[HSE06 hybrid DFT] MgCu2ZnGa2 (space group P-3m1): volume = 15 Å³/atom
[GGA-PBEsol] FeGa2Se4 (space group P-42m) (remark: not the ground state): net moment = 0.6 μB/atom
[HSE06 hybrid DFT] In3GaN2SbP (space group Cm): energy of formation = 0.1 eV/atom
[SevenNet-0 (machine-learned potential)] Nb8Cr (space group I4/mmm): shear modulus (Hill average) = 8.43 GPa, Young's modulus (Hill average) = 24.88 GPa, elastic constant C11 = 202.7 GPa, elastic constant C12 = 149.6 GPa, elastic constant C13 = 156.7 GPa, elastic constant C33 = 216.2 GPa
[BEEF-vdW] Rh2Sn3Si (space group Fmm2): calculated band gap = 0.0 eV
[GGA-PBEsol] MgZnO2 (space group R3m), at 4 GPa (remark: doubtful: two programs disagree under PBEsol): birefringence (extraordinary less ordinary index) = -0.042
[r²SCAN+rVV10] SnGe8C (space group R3m): volume = 22 Å³/atom
[GGA-PBEsol] ZrTa2NbSi2 (space group Cm): bulk modulus = 195 GPa
[DFT-LDA] Ga3Al3Sb5As (space group P3m1): energy of formation = -0.2 eV/atom
[revTPSS] Ca4MgTe3S2 (space group Imm2): calculated band gap = 1.7 eV
[GGA-PBEsol] Y6BiO12 (space group R-3), biaxial ε∥ = -3%, (11-20) plane: lowest optical phonon at the zone centre (negative if imaginary) = 117.4 cm⁻¹
[r2SCAN meta-GGA] sodium zinc arsenate (space group I-4): energy of formation = -1.7 eV/atom
[HISS] Cd2Hg3S5 (space group R3m): calculated band gap = 1.4 eV
[r2SCAN meta-GGA] KLiCdSe2 (space group P3m1): energy of formation = -1.2 eV/atom
[HSE06 hybrid DFT] Cs2RbAuC4N4 (space group Cc): calculated band gap = 5.4 eV
[PET-MAD-S 1.6 (machine-learned potential)] CaPd2SiAs (space group Fmm2): volume = 18 Å³/atom